Simulation summary

Rb2H2S [C2/c]
functional: DFT-r2SCAN
average volume per atom: 24 Å^3/atom

AlB5N6 [P3m1], +2.25% (0001) biaxial strain
functional: DD-RSH-CAM
calculated VBM–CBM gap: 6.1 eV

In5Si [P2/m]
functional: DFT-r2SCAN
a-axis lattice constant: 5.154 angstrom
cell length b: 3.556 angstrom
c lattice constant: 8.530 angstrom
ρ: 6.711 g/cm^3
⟨dNN⟩: 3.031 angstrom
Si–neighbour distance averaged over the 8 closest atoms: 2.996 angstrom

ordered SnS1.5Te0.5 [P-3m1]
functional: r²SCAN+D3(BJ)
lowest Γ-point phonon frequency excluding acoustic modes (imaginary reported as negative): 64.67 cm^-1